{"compound": "single interstitial Ni atom in a-MgAl₂O₄", "system": "charge state +2, EF at midgap, averaged over the lowest-energy site of each cell", "method": "r²SCAN+rVV10 on r²SCAN geometries", "remark": "not checked against measurements; a learned potential made the glass", "E_sol (ref. bulk Ni) [eV]": 1.86, "solution energy (atomic Ni reference) [eV]": -2.99}
{"compound": "amorphous Al2O3 with 7.2 F per nm²", "system": "ligand transfer F* + Al(C2H5)3 → C2H5* + AlF(C2H5)2, which hands C2H5 to a top Al atom (originally bonded to 2 O and 2 F), 1.11 nm² cell", "method": "rev-vdW-DF2//r²SCAN+rVV10", "remark": "not checked against measurements; one patch of a glass that a learned potential made; the surface is metastable, as it has a lower form", "energy of the most strongly bound state found relative to the separated reactants [eV]": -1.98, "ΔE_rxn from the most strongly bound state found to the separated products [eV]": 1.65}
{"compound": "hexagonal boron nitride", "system": "vacant boron site (VB), at the measured lattice, charge 0, spin 1/2, about C2v symmetry, nucleus: B with 3 N at 1.41 to 1.46 Å, 2.96 Å from the atom with the most spin, mean of 2 alike", "method": "HSE", "remark": "may be spin-contaminated; in a test radical the isotropic part was over 25% off the all-electron value", "isotropic component of the boron-11 hyperfine interaction [MHz]": 8.06, "axial part b of the boron-11 hyperfine tensor (where A∥ = a + 2b) [MHz]": -6.30}
{"compound": "the reaction HCOOH* → HCO* + OH* on Ru(0001) precovered with 1.9 chd per nm²", "system": "1.59 nm² cell, chd: 1,3-cyclohexadiene", "method": "optB88-vdW//rev-vdW-DF2", "remark": "not checked against measurements; an adsorbed state may be short-lived", "reaction energy with each species adsorbed separately [eV]": -0.54}